Calculated properties

## tetragonal MnCu3Al4 in P4/mmm
HSE results
calculated VBM–CBM gap: 0.00 eV

## orthorhombic BaNiGa2(001) surface in Cmcm, 7.1 Å slab
HSE results
calculated VBM–CBM gap: 0.00 eV

## tetragonal Hf2TiO6(001) surface in P4_2/mnm, 9.4 Å slab
HSE results
calculated VBM–CBM gap: 4.50 eV

## tetragonal NiFe(101) surface in I4_1/amd, 12.5 Å slab
BEEF-vdW results
calculated VBM–CBM gap: 0.00 eV

## Sc3Pd2Zn3 in P-62m
r²SCAN results
calculated VBM–CBM gap: 0.00 eV

## cubic Co3Pd in Pm-3m
PBEsol+SOC results
calculated VBM–CBM gap: 0.00 eV

## hexagonal V4N2PAs in P-6m2
r2SCAN+SOC results
calculated VBM–CBM gap: 0.00 eV

## tetragonal Ti6CN2 in P4_2/mnm
HSE results
calculated VBM–CBM gap: 0.00 eV

## Hf2Si (dihafnium silicide), film with its surfaces parallel to the (10-10) planes, ca. 12 Å thick, outermost hafnium exchanged for titanium
HSE results
calculated VBM–CBM gap: 0.00 eV

## tetragonal Rb2PoCl6(101) surface in I4/m, 11.9 Å slab
HSE results
calculated VBM–CBM gap: 4.39 eV

## trigonal LaCuS2(11-20) surface in P3m1, 6.1 Å slab
GGA-PBEsol results
calculated VBM–CBM gap: 1.33 eV

## monoclinic Ni2GaS3 in Cc
r2SCAN+rVV10 results
calculated VBM–CBM gap: 0.00 eV